With r²SCAN with HSE06 band edges, we obtain for a bismuth-site vacancy (V<sub>Bi</sub>) in chekhovichite (Bi<sub>2</sub>Te<sub>2</sub>O<sub>5</sub>(TeO<sub>3</sub>)<sub>2</sub>) (4e site (0.14, 0.12, 0.08)) a zero-phonon energy for electron capture at a centre of charge -1 of 2.25 eV, a relaxation energy for electron capture in charge state -1 of 1.98 eV, an average phonon energy ⟨ħω⟩ for electron trapping at a defect of charge -1 of 33 meV and a classical energy barrier to non-radiative electron capture by the defect in charge state -1 of 0.01 eV.
With r2SCAN meta-GGA, we obtain for the (112) surface of GaVO4 [Cmcm] (ending in 2 O over O, from the bulk band edges) an E<sub>vac</sub> − E<sub>CBM</sub> of 4.81 eV.
With r²SCAN with HSE06 band edges, we obtain for scandium on the hafnium site (Sc<sub>Hf</sub>) in CuScHfSe<sub>4</sub> [Imma, #74] (under the most favorable growth conditions for the defect) a formation energy E<sub>f</sub> of the defect with charge 0 for a Fermi level at the top of the valence band of 0.26 eV and a formation energy E<sub>f</sub> of the defect with charge -1 for a Fermi level at the top of the valence band of 0.27 eV.
Calculations on europium replacing calcium (Eu<sub>Ca</sub>) in Sr<sub>2</sub>CaO<sub>3</sub> [P-3m1, #164] with r²SCAN with HSE06 band edges yield an emission linewidth at 300 K for hole capture by the 0 charge state of 0.60 eV.
Calculations on sulfur on the nitrogen site (S<sub>N</sub>) in P<sub>2</sub>N<sub>6</sub>H<sub>10</sub>S [P2<sub>1</sub>/c, #14] (4e (0.17, 0.62, 0.68), μ<sub>i</sub> from equilibrium with the host's decomposition phases) with r²SCAN+rVV10 with HSE06 band edges yield a formation energy (E<sub>F</sub> = E<sub>g</sub>/2) of 2.16 eV.
With r²SCAN+rVV10, we obtain for a (001) slab of CuP<sub>15</sub> [P-1, #2] (P termination above 2 P) a surface relaxation Δz of the outer P atoms (relative to the slab center, outward positive) of 0.04 Å.
Calculations on a substitutionally disordered alloy of LaNi<sub>0.75</sub>Fe<sub>0.25</sub>O<sub>3</sub> [R-3c, #167] with r²SCAN+U (remark: One of its two starts of the spins gave no result, and may have been far lower, so its energies are only upper limits) yield a mean separation between nearest-neighbor nickel and oxygen atoms of 1.96 Å and a mean separation between nearest-neighbor iron and oxygen atoms of 1.95 Å.
Calculations on strontium replacing silver (Sr<sub>Ag</sub>) in AgZnGaS<sub>3</sub> [Cm, #8] (under the most favorable growth conditions for the defect) with r²SCAN with HSE06 band edges yield a formation energy E<sub>f</sub> of the defect with charge +1 for a Fermi level at the top of the valence band of 0.76 eV, a formation energy E<sub>f</sub> of the defect with charge 0 for a Fermi level at the top of the valence band of 2.66 eV and a formation energy E<sub>f</sub> of the defect with charge -1 for a Fermi level at the top of the valence band of 5.13 eV.
With r²SCAN+U, we obtain for the (111) surface of Ni3O4 [Cmmm] (ending in Ni over O, from the bulk band edges) an IP of 5.66 eV.
Calculations on gallium on the silver site (Ga<sub>Ag</sub>) in Ag<sub>2</sub>GaBSe<sub>4</sub> [I-4, #82] (2a (0, 0, 0)) with HSE06 hybrid DFT (remark: further charges may be stable) yield a trap level E<sub>t</sub> − E<sub>v</sub> (+2/+1) of 1.10 eV, a trap depth E<sub>c</sub> − E<sub>t</sub> (+2/+1) of 0.83 eV, a trap level E<sub>t</sub> − E<sub>v</sub> (+1/0) of 1.19 eV and a trap depth E<sub>c</sub> − E<sub>t</sub> (+1/0) of 0.74 eV.
With r²SCAN with HSE06 band edges, we obtain for a selenium-site vacancy (V<sub>Se</sub>) in Cu<sub>2</sub>InAlSe<sub>4</sub> [I-42m, #121] (under the most favorable growth conditions for the defect) (remark: further charges may be stable) a formation energy (E<sub>F</sub> = E<sub>g</sub>/2) of 1.93 eV.
With r²SCAN with HSE06 band edges, we obtain for Cl on O's site in Mg2Ti3O8 [P63mc] (site 6c at 0.16 0.84 0.27) (remark: further charges may be stable) an emission linewidth at 300 K for hole capture by the 0 charge state of 0.58 eV.
Calculations on the (011) surface of CaNiPt [Imma] (ending in half a plane of Pt over Ca) with r2SCAN meta-GGA yield a specific surface energy of 1.38 J/m².
With r²SCAN+rVV10, we obtain for a (001) slab of TlGaI<sub>4</sub> [P2<sub>1</sub>/c, #14] (I termination above I, from the bulk band edges) an E<sub>vac</sub> − E<sub>CBM</sub> of 3.86 eV.
Calculations on a (101) slab of Ba<sub>2</sub>Cu<sub>2</sub>CoO<sub>2</sub>S<sub>2</sub> [I4/mmm, #139] (half a plane of Ba termination above Cu, from the bulk band edges) with r2SCAN meta-GGA yield an E<sub>vac</sub> − E<sub>CBM</sub> of 2.62 eV.
Calculations on a (001) slab of strontium hafnium oxide (SrHfO<sub>3</sub>) [Cmcm, #63] (O termination above Hf<sub>2</sub>O<sub>2</sub>, from the bulk band edges) with r2SCAN meta-GGA yield an E<sub>vac</sub> − E<sub>CBM</sub> of 1.39 eV.
Calculations on a nickel interstitial defect (Ni<sub>i</sub>) in hafnium dioxide (HfO<sub>2</sub>) [Pca2<sub>1</sub>, #29] with DD-RSH-CAM yield a trap level E<sub>t</sub> − E<sub>v</sub> (+4/+3) of 0.04 eV, a trap depth E<sub>c</sub> − E<sub>t</sub> (+4/+3) of 7.15 eV, a trap level E<sub>t</sub> − E<sub>v</sub> (+3/+2) of 0.72 eV, a trap depth E<sub>c</sub> − E<sub>t</sub> (+3/+2) of 6.47 eV, a trap level E<sub>t</sub> − E<sub>v</sub> (+2/+1) of 4.78 eV and a trap depth E<sub>c</sub> − E<sub>t</sub> (+2/+1) of 2.41 eV.
With HSE06 hybrid DFT, we obtain for interstitial S in Zn5SeS4 [I-4m2] a trap level E<sub>t</sub> − E<sub>v</sub> (+1/0) of 0.42 eV, a trap depth E<sub>c</sub> − E<sub>t</sub> (+1/0) of 2.62 eV, a trap level E<sub>t</sub> − E<sub>v</sub> (0/-2) of 3.04 eV and a trap depth E<sub>c</sub> − E<sub>t</sub> (0/-2) of 0.01 eV.
Calculations on a (110) slab of Sb<sub>3</sub>O<sub>4</sub>Cl [P2/c, #13] (Sb termination above O, from the bulk band edges) with HSE06 hybrid DFT yield an IP of 6.32 eV.
Calculations on a (101) slab of AgCuHgSiS<sub>4</sub> [I-4, #82] (half a plane of Hg termination above S, from the bulk band edges) with HSE06 hybrid DFT yield an E<sub>vac</sub> − E<sub>CBM</sub> of 4.46 eV.
Calculations on a substitutionally disordered alloy of (Ag<sub>0.125</sub>Cu<sub>0.875</sub>)<sub>2</sub>ZnSiS<sub>4</sub> [Pc, #7] with HSE06 hybrid DFT yield a calculated E<sub>g</sub> of 3.02 eV.
Calculations on phosphorus replacing sulfur (P<sub>S</sub>) in cuprous thiocyanate (CuSCN) [P6<sub>3</sub>mc, #186] with HSE06 hybrid DFT yield a trap level E<sub>t</sub> − E<sub>v</sub> (0/-1) of 1.09 eV and a trap depth E<sub>c</sub> − E<sub>t</sub> (0/-1) of 2.10 eV.
Calculations on hydrogen replacing carbon (H<sub>C</sub>) in tetraboron carbide (B<sub>4</sub>C) [Cm, #8] (2a (0.57, 0, 0.92)) with DD-RSH-CAM yield a trap level E<sub>t</sub> − E<sub>v</sub> (+1/0) of 0.55 eV, a trap depth E<sub>c</sub> − E<sub>t</sub> (+1/0) of 3.48 eV, a trap level E<sub>t</sub> − E<sub>v</sub> (0/-1) of 1.13 eV and a trap depth E<sub>c</sub> − E<sub>t</sub> (0/-1) of 2.89 eV.
With r2SCAN meta-GGA, we obtain for the hydrogen–oxygen complex (H<sub>i</sub>–O<sub>i</sub>) in zinc blende Si<sub>0.5</sub>Ge<sub>0.5</sub> (atomically ordered alloy) a metastable trap level E<sub>t</sub> − E<sub>v</sub> (+1/0) of 0.53 eV and a metastable trap level E<sub>t</sub> − E<sub>v</sub> (0/-1) of 0.24 eV.